Computed values

MgNi2Al (Fm-3m), neutral Al-on-Mg antisite, 32-atom cell, from the pure elements by LDA (remark: doubtful: it includes the strain energy of another functional's geometry) → defect formation enthalpy ΔHf -1.11 eV
MgLa2VO6 (R-3), neutral V-on-La antisite, 30-atom cell, from the pure elements by LDA (remark: doubtful: it includes the strain energy of another functional's geometry) → defect formation enthalpy ΔHf 5.52 eV
MgVRuCo (No. 216), neutral missing ruthenium atom, vs. pure elements, 32 atoms/cell by PBEsol → defect formation enthalpy ΔHf 1.60 eV
Au12CuIn3 (No. 123), neutral antisite indium on the gold sublattice (site 1 of 5), vs. pure elements, 32 atoms/cell by PBEsol (remark: doubtful) → defect formation enthalpy ΔHf -0.29 eV
Ru2PtCuAl2 (No. 65), neutral antisite aluminum on the copper sublattice, vs. pure elements, 24 atoms/cell by r²SCAN+SOC (remark: doubtful: it includes the strain energy of another functional's geometry) → defect formation enthalpy ΔHf -2.59 eV
La4PdNi (P4/mcc), neutral La vacancy, 24-atom cell, from the pure elements by r2SCAN (remark: doubtful: it includes the strain energy of another functional's geometry) → defect formation enthalpy ΔHf 0.94 eV
AgZn7Ga4 (No. 164), neutral antisite silver on the zinc sublattice (site 2 of 4), vs. pure elements, 48 atoms/cell by HSE06 (remark: doubtful: it includes the strain energy of another functional's geometry) → defect formation enthalpy ΔHf 0.05 eV
ScVF6 (No. 225), neutral antisite scandium on the vanadium sublattice, vs. pure elements, 32 atoms/cell by PBEsol → defect formation enthalpy ΔHf -4.42 eV
CdZnSn2As4 (No. 82), neutral antisite tin on the arsenic sublattice, vs. pure elements, 40 atoms/cell by r²SCAN+D3(BJ) → defect formation enthalpy ΔHf 1.32 eV
MgY2Sc (No. 99), neutral antisite magnesium on the scandium sublattice, vs. pure elements, 32 atoms/cell by HSE06 (remark: doubtful: it includes the strain energy of another functional's geometry) → defect formation enthalpy ΔHf -0.02 eV
Hf2Cu2Ga (P4/mbm), neutral Cu vacancy, 30-atom cell, from the pure elements by PET-OMat-S (machine-learned potential) → defect formation enthalpy ΔHf 1.00 eV
InGa4As4Sb (No. 8), neutral missing arsenic atom (site 4 of 4), vs. pure elements, 30 atoms/cell by PET-OMat-S (machine-learned potential) → defect formation enthalpy ΔHf 2.76 eV